amorphous InGaZnO4, In atom (with a share of the trapped electrons; neighbours O at 2.11, 2.15, 2.18, 2.35 and 2.38 Å; nearest metal Zn at 2.71 Å; 1.97 Å from the defect) at an O vacancy (charge 0; the missing O was bonded to 3 In and 1 Zn; nearest metals Zn at 1.6 Å, In at 2.0 Å, In at 2.3 Å, In at 2.5 Å and Zn at 3.0 Å)
functional: r2SCAN
remark: a learned potential made the glass
increase in s-electron count within the atomic sphere relative to the same atom without the defect: 0.07